Simulation summary

Task: estimate the r2SCAN result for a B dopant on a C site (B_C) (next to 6 Hf) in HfNbAlC in P-3m1 (1 of 8 replaced).
Answer: lattice constant a 3.198 Å, lattice constant c 14.15 Å, mean distance from the doped site to its 6 nearest neighbours 2.273 Å and change in volume per atom 1.000 %

Task: estimate the PBEsol result for CdSnSi2O7 in C2.
Answer: lattice constant a 6.775 Å, lattice constant b 8.538 Å and lattice constant c 4.680 Å

Q: What does PBE give for D019 NbCo3?
A: The lattice constant a is 5.168 Å, the lattice constant c is 4.150 Å, the density is 9.332 g/cm³, the mean distance to the nearest neighbour is 2.487 Å and the shortest distance between two atoms is 2.454 Å.

Q: What does r2SCAN give for Ge5SiN8 in I-4?
A: The lattice constant a is 6.766 Å and the lattice constant c is 6.707 Å.

Task: estimate the PBE result for a Sn dopant on a Bi site (Sn_Bi) in Au2Bi in Fd-3m (1 of 8 replaced).
Answer: lattice constant a 8.072 Å, mean distance from the doped site to its 16 nearest neighbours 3.375 Å and change in volume per atom -0.358 %

Task: estimate the r2SCAN result for P substituting for As (next to 3 Ga and 3 Ti) in Ti2GaAs3 in P-6m2 (1 in 12).
Answer: lattice constant a 3.639 Å, lattice constant c 9.581 Å, mean distance from the doped site to its 6 nearest neighbours 2.562 Å and change in volume per atom -5.725 %

Task: estimate the PBEsol result for an As dopant on a Se site (As_Se) in a sheet of HfZr2Se6 (1 of 24 replaced).
Answer: lattice constant a 6.427 Å, height between the outermost atoms 3.210 Å, mean distance from the doped site to its 3 nearest neighbours 2.625 Å and change in area per atom -1.004 %

Q: What does rev-vdW-DF2 give for a N dopant on a S site (N_S) (site 4 of 4) in PtSSe in P3m1 (doped with 25% nitrogen)?
A: The lattice constant a is 3.623 Å, the lattice constant c is 19.14 Å, the mean distance from the doped site to its 3 nearest neighbours is 2.252 Å and the change in volume per atom is -6.021 %.